gas-phase dissociative electron attachment e⁻ + MoCl(PMe3) → MoCl⁻ + PMe3 by r2SCAN-D4//ωB97X-D3(BJ) (remark: not checked against measurements; a ground state's spin is unsure) => thermochemical threshold energy at 0 K 0.53 eV